DFT results

| compound | case | method | remark | result | experiment |
|---|---|---|---|---|---|
| CdTe | point defect Ge(Cd), in its lowest form at each charge | DD-r²SCAN | not checked against measurements | transition level ε(+1/0) measured from the VBM 0.86 eV; linear pressure coefficient of ε(+1/0) − E_VBM 23 meV/GPa; pressure coefficient of the depth of the (+1/0) charge transition level below the conduction band edge 60 meV/GPa | CdTe (F-43m): defect level below the conduction band 0.95 eV (for Ge, deep donor, Cd site) |
| bare Rh(111) | O atom (bonded to 3 Rh of the surface) of the adsorbed product of the step OMe* → O* + CH3* (earlier: OMe is adsorbed alone), coverage 1.01 per nm² | r²SCAN ΔSCF on r²SCAN+rVV10 geometries | not checked against measurements; the product may have lower forms | core-level O 1s binding-energy shift (relative to O bonded to H and C in gaseous MeOH, after adding the adsorbate-free surface's work function) -4.22 eV; initial-state part of the O 1s shift (relative to O bonded to H and C in gaseous MeOH, after adding the adsorbate-free surface's work function) 1.84 eV; final-state (screening) part of the O 1s shift (relative to O bonded to H and C in gaseous MeOH, after adding the adsorbate-free surface's work function) -6.06 eV | - |